Computed values

| Compound | System | Theory | Interatomic distance d_N–Si from the defect N, averaged over 3 adjacent Si atoms [Å] | Total spin magnetic moment [Bohr magnetons] |
|---|---|---|---|---|
| beta-CSi | N replacing C next to a missing C atom (N$_{C}$–V$_{C}$), 3C structure, net charge -1, Cs-symmetric geometry | r2SCAN | 1.796 | 0 |